compound & space group & case & functional & remark & surface energy [J/m2] \\
\hline
Cd$_2$Zn$_3$S$_3$Se$_2$ (11$\bar{2}$0) surface & R3m, No. 160 & thickness t = 7.9 Å & DFT-PBE & doubtful: it includes the strain energy of another functional's geometry & 0.3 \\
AlSc$_4$N$_5$ (100) surface & I4/m, No. 87 & thickness t = 3.5 Å & DFT-PBEsol & - & 1.8 \\
NiAl & P213 & (110) surface, 9.8 Å film & EAM (force field) & - & 2.0 \\
LiGaSe$_2$ (110) surface & I$\bar{4}$2d, No. 122 & thickness t = 8.3 Å & DFT-r2SCAN & - & 0.5 \\
HgS (10$\bar{1}$0) surface & P6$_3$mc, No. 186 & thickness t = 3.6 Å & DFT-PBE & doubtful: it includes the strain energy of another functional's geometry & 0.1 \\
ScAlO$_3$ perovskite (001) surface & Pnma, No. 62 & thickness t = 5.0 Å & DFT-r2SCAN & doubtful: it includes the strain energy of another functional's geometry & 1.9 \\
Na$_3$AlGeSe (010) surface & Ima2, No. 46 & thickness t = 20.6 Å & PBEsol+D3(BJ) & doubtful: it includes the strain energy of another functional's geometry & 0.5 \\
YAlN$_2$ (11$\bar{2}$0) surface & R$\bar{3}$m, No. 166 & thickness t = 4.8 Å & DFT (LDA) & doubtful: it includes the strain energy of another functional's geometry & 2.5 \\
wurtzite AgBr (11$\bar{2}$0) surface & - & thickness t = 8.7 Å & DFT (LDA) & - & 0.1 \\
Zr$_2$CAl MAX phase (10$\bar{1}$0) surface & P6$_3$/mmc, No. 194 & thickness t = 14.2 Å & DFT-r2SCAN & - & 2.3 \\
rock-salt InN & Fm-3m & (001) surface, 4.7 Å film & PET-OMAD-S (machine-learned potential) & - & 0.8 \\
NiCu5 & C2/m & (100) surface, 18.4 Å film & EAM (force field) & - & 1.5 \\